First-principles data

Formula; System; Functional; Remark; Optical relative permittivity parallel to a; bb component of the electronic dielectric tensor; ε_∞ (E ∥ c)
Ba-substituted Ruddlesden-Popper Sr₄Ti₃O₁₀ (4 Ba on Sr sites per 2 f.u.); lowest arrangement found, stress-free, space group Fmm2, the ideal Ruddlesden-Popper cell's axes a ≤ b; GGA-PBEsol; the same calculation in PBEsol on the r2SCAN+rVV10 structure missed its lab check; 5.81; 5.81; 5.61
rutile-phase TiO₂ containing 1 In and 1 Ta in place of Ti atoms per 16 formula units; lowest arrangement found, stress-free, space group Cm, the ideal rutile cell's axes a ≤ b; DFT-LDA; "the same calculation in PBEsol on the r2SCAN+rVV10 structure missed its lab check; the rutile cell can't hold a distortion that may lower it"; 7.03; 7.03; 8.32
rutile TiO2 with 1 B for Ti and 1 Ta for Ti in 16 formula units; lowest arrangement found, stress-free, space group P1, the ideal rutile cell's axes a ≤ b; DFT-LDA; "the same calculation in PBEsol on the r2SCAN+rVV10 structure missed its lab check; the rutile cell can't hold a distortion that may lower it"; 6.79; 6.85; 7.92
Ba-doped SrTiO₃ perovskite (4 Ba replacing Sr per 8 f.u.); one quasi-random cell, (110) film at -2% biaxial strain, space group Ama2, pseudocubic axes a ≤ b; PBEsol on r2SCAN+rVV10 geometries; "this method missed its lab check; for one orientation of the dopants"; 6.10; 6.10; 6.40
perovskite BaTiO₃:Ca,Hf (1 Ca_Ba + 1 Hf_Ti per 8 f.u.); one quasi-random cell, stress-free, space group R3m, pseudocubic axes a ≤ b ≤ c; PBEsol on r2SCAN+rVV10 geometries; this method missed its lab check; 5.68; 5.68; 5.68
Ruddlesden-Popper Sr5Ti4O13 with 2 La for Sr and 2 Sc for Ti in 2 formula units; lowest arrangement found, stress-free, space group P-1, the ideal Ruddlesden-Popper cell's axes a ≤ b; PBEsol on r2SCAN+rVV10 geometries; this method missed its lab check; 5.47; 5.47; 5.35